Calculated properties

RPBE run on the Σ39 (752)[-111] symmetric tilt grain boundary in bcc Mo (remark: the same calculation in r2SCAN missed its lab check) finished: γGB = 1.880 J/m^2
B3LYP-D4/C-PCM run on Si–Si bond breaking by NH3 attack on SiH2(SiH3)-SiH3 in water (cluster model for Si), explicit solvation by 3 extra waters, 1 molar etchant, direct channel, not via an adduct (remark: this method missed its lab check) finished: Gibbs energy change at 25 °C on going from the structure at the foot of the ωB97M-V barrier to the one at its top = 145.6 kJ/mol
RPBE//r2SCAN+rVV10 run on (10-14) facet of CoCl2, reaction Co(hfac)* + Cl* + Hhfac(g) → Co(hfac)2* + HCl(g) at a top Co atom (originally bonded to 5 Cl), lateral cell area of 1.49 nm² (remark: not checked against measurements; crowded by its periodic images) finished: ΔE of ligand uptake = 1.09 eV
B3LYP-D4/C-PCM run on intermediate in the aqueous cleavage of the Si-O bond of Si(CH3)2(OH)-OH (a cluster model of a low-k organosilicate) by HF, 3 further explicit waters, etchant at 1 mol/L, associative path; at this point: adduct finished: Si–O_LG distance (LG: leaving group) = 1.734 angstrom, new Si–F bond length = 1.787 angstrom, angle between the newly bound group and the leaving group at the reaction center = 85 deg
transition-state theory on PBE0-D3(BJ) run on gas-phase reaction GaH2(nPr) → GaH + C3H8 (remark: not checked against measurements) finished: base-10 logarithm of the high-pressure limiting rate constant (in s⁻¹) at 200 °C = -11.3, base-10 logarithm of the high-pressure limiting rate constant (in s⁻¹) at 300 °C = -7.0, base-10 logarithm of the high-pressure limiting rate constant (in s⁻¹) at 400 °C = -4.1
HSE06 run on alpha-quartz SiO2 (P3_221), O–Sn defect pair (O_i–Sn_Si), charge +1, spin 1/2, about C1 symmetry, nucleus: Si with 4 O at 1.60 to 1.62 Å, 4.33 Å from the atom with the most spin (remark: the isotropic part lacks core polarization) finished: smallest-magnitude principal value of the ²⁹Si hyperfine tensor = 0.40 MHz, ²⁹Si A-tensor principal component of second-largest magnitude = 0.89 MHz, largest-magnitude principal component of A(²⁹Si) = 0.98 MHz
HSE06 on r2SCAN geometries run on amorphous gallium zinc oxide with an atomic Ga:Zn ratio of 2:1, Ga atom (bonded to 4 O; 2.64 Å from the defect) at an O vacancy (charge +2; the missing O was bonded to 2 Ga and 2 Zn; nearest metals Ga at 1.8 Å, Zn at 2.3 Å, Zn at 2.6 Å, Ga at 2.6 Å and Zn at 3.0 Å) (remark: such values missed their lab check; a learned potential made the glass; includes a lasting rearrangement of the glass) finished: nuclear quadrupole coupling constant C_Q of ⁷¹Ga = 12.0 MHz
PBE0-D3(BJ) run on gas-phase reaction InMe2(iBu) → InMe2 + iBu (remark: not checked against measurements) finished: BDE at 298 K = 241.1 kJ/mol, entropy change of the reaction at 298 K and 1 bar = 188 J/(mol K)
PBEsol on r2SCAN geometries run on SiC (F-43m), substitutional As solute on the Si site at a coherent (111) twin boundary, rotation-type twin, total supercell charge +1 (remark: not checked against measurements) finished: dopant segregation energy at the site closest to the fault plane, taken from the side of the polar fault with the lower dopant energy, negative values meaning segregation is favored = 0.112 eV, minimum segregation energy over sites near the planar fault, for the side of the polar fault on which the defect has the lower energy, negative if bound to the fault = 0.002 eV
ωB97X-D3(BJ) run on the gas-phase silylation Rh(CH2CHCH2)3 + SiH4 → Rh(CH2CHCH2)2(SiH3) + CH3CHCH2 finished: activation entropy at 298 K and 1 bar relative to the separated reactants on the singlet surface = -146.7 J/(mol K), ZPVE term in the enthalpy barrier for the singlet channel with respect to infinitely separated reactants = 5.2 kJ/mol
CCSD(T)//ωB97X-D3(BJ) run on splitting of a free GaHI2 molecule into neutral GaHI and I fragments (remark: not checked against measurements) finished: bond dissociation energy D_0 = 3.01 eV
PBEsol at r2SCAN's lattice run on monoclinic HfO2 (P2_1/c), N–Zr defect pair (N_i–Zr_Hf), charge +1, C1 symmetry, local vibrational mode: the only one (remark: its lab check passed, but had no case like this) finished: vibrational frequency in the harmonic approximation = 872 cm-1
r2SCAN on HSE06 geometries run on zinc-blende SiGe (F-43m), C on Si's site next to a vacancy of Si, an ordered alloy, charge +1, spin 1/2, about Cs symmetry, nucleus: C with 4 Ge at 2.07 to 2.09 Å, part of the defect, 2.07 Å from the atom with the most spin (remark: sensitive to the k-mesh) finished: Voronoi spin population of the atom = 0.059 electrons
r2SCAN+rVV10 run on NaNbO3 perovskite, stress-free, space group Cc (remark: not checked against measurements; functionals give different space groups) finished: proportion of the valence band edge derived from oxygen states = 0.98, Nb weight at the conduction band minimum (CBM) = 0.85, O weight at the conduction band minimum (CBM) = 0.15
DD-PBE0 on HSE06 geometries run on β-Si3N4 (P6_3/m), H–Al defect pair (H_i–Al_Si), charge -1, spin 1/2, about Cs symmetry, nucleus: N with 2 Si at 1.70 Å and 1 Al at 1.84 Å, 2.37 Å from the atom with the most spin (remark: this charge is never the stable one; the sign means little, as η is near 1) finished: ¹⁴N NQCC = -1.58 MHz
a mean-field microkinetic model on r2SCAN+rVV10//rev-vdW-DF2 (worse than guessing on published processes) run on thermal ALD of TiSi on Si-terminated TiSi(210) (axes b < c < a) from TiCl4, then SiCl4, then H2, doses: 10 Pa for 2 s then 100 Pa for 10 s then 100 Pa for 10 s, with 5 s purges (remark: this model missed its lab check; no growth of TiSi; that may be false, as this functional puts deposition too far uphill; not yet steady) finished: net Si atom uptake per ALD cycle at 200 °C = 0.00 atoms/nm², net Ti atom uptake per ALD cycle at 200 °C = 0.00 atoms/nm²
r2SCAN with a full core hole run on amorphous In-Ga-Zn oxide (In:Ga:Zn = 1:2:1), O atom (neighbours Ga at 1.93 Å (which has 4 O), Ga at 2.02 Å (4 O), Zn at 2.07 Å (5 O), In at 2.30 Å (5 O); 2.9 Å from the defect) at an O vacancy (charge +2; the missing O was bonded to 2 Ga and 1 Zn; nearest metals Zn at 2.2 Å, Ga at 2.3 Å, Ga at 2.6 Å, Zn at 3.3 Å and Zn at 3.5 Å), 1 eV broadening, energy scale calibrated to ZnO's measured peak (remark: not checked against measurements; a learned potential made the glass) finished: O K-edge XAS peak cross-section (1st of 2 peaks) = 1.01 Mb, peak absorption cross section at the oxygen K edge (2nd peak out of 2) = 0.71 Mb
r2SCAN run on N-for-O substitution in amorphous In-Zn oxide with 2 In to every 1 Zn, mean value over the sites (remark: a learned potential made the glass; not checked against measurements, and a related check on crystals missed; a single hole may be bound too weakly) finished: effective electron–electron correlation energy U = 0.01 eV
r2SCAN + spin-orbit coupling run on RuSb (Pnma), r2SCAN structure, axes b < a < c finished: ρ₀λ product along a (constant mean free path approximation) = 15.8 ×10⁻¹⁶ Ω m², resistivity–mean free path product for transport along b, constant-λ approximation = 9.37 ×10⁻¹⁶ Ω m², c-axis ρ₀λ figure of merit in the constant-mean-free-path approximation = 15.0 ×10⁻¹⁶ Ω m², product of bulk resistivity and electron mean free path ρ0λ (constant λ, conductivity averaged over directions) = 12.7 ×10⁻¹⁶ Ω m²
vdW-DF2 run on benzotriazole adsorbed on bare Rh(111), undissociated, 1.01 molecules/nm² (remark: the same calculation in r2SCAN+rVV10 missed its lab check) finished: Ead (negative values indicate attraction to the surface) = -0.46 eV
LAK on r2SCAN geometries run on amorphous In-Ga-Zn oxide (In:Ga:Zn = 4:1:1), O atom (neighbours In at 2.19 Å (which has 6 O), In at 2.25 Å (6 O), In at 2.32 Å (5 O), In at 2.35 Å (5 O); 2.6 Å from the defect) at an O vacancy (charge +1; the missing O was bonded to 3 In; nearest metals In at 1.8 Å, In at 2.3 Å, In at 2.7 Å, In at 3.8 Å and In at 3.9 Å) (remark: a learned potential made the glass; it may ionize in a larger cell; this form is never the stable one in HSE06) finished: s-projected atomic spin population (PAW sphere) = 0.010 electrons, α minus β p-electron population in the atom's PAW sphere = 0.063 electrons
HSE06+rVV10 on r2SCAN+rVV10 geometries run on one Mn atom on suspended single-layer 1H-MoSe2 with a vacancy cluster of one Mo plus its six nearest-neighbour Se atoms (remark: not checked against measurements; the empty opening is metastable; a trap on the path costs more to leave; leaving the opening costs more) finished: energy barrier for passing through the monolayer from the landing site = 0.22 eV
r2SCAN+rVV10 run on tBuOH adsorbed on bare Ir(111), coverage 0.98 per nm², intact (remark: this method missed its lab check) finished: Ead (negative values indicate attraction to the surface) = -1.00 eV
scalar-relativistic ωB97M-V run on homonuclear pair of neutral rhodium atoms in isolation, lowest-energy electronic solution found, vs. two non-interacting atoms (remark: not checked against measurements) finished: pair interaction energy at an interatomic distance of 1.4 Å = 25.77 eV, pair interaction energy at an interatomic distance of 1.5 Å = 14.76 eV, pair interaction energy at an interatomic distance of 1.6 Å = 7.679 eV, pair interaction energy at an interatomic distance of 1.8 Å = 1.015 eV, pair interaction energy at an interatomic distance of 2 Å = -0.877 eV, pair interaction energy at an interatomic distance of 2.2 Å = -1.590 eV